PBE predicts that BaSrTi2O6 in P4/mmm (uniaxially strained by -1% along [110]) has an average electron effective mass of 0.59 m_e.

vdW-DF2 predicts that BaSrSb4O12 in P2/m (uniaxially strained by +0.75% along [100]) has an average electron effective mass of 0.40 m_e.

PBEsol gives Hf2ZrTiO8 in I-4 (-2.4% isotropic strain within the (100) plane) (remark: doubtful) an average electron effective mass of 2.74 m_e.

PBEsol gives La3Ti2N3O4 in I-4m2 (at a pressure of 12 GPa) an average electron effective mass of 0.39 m_e.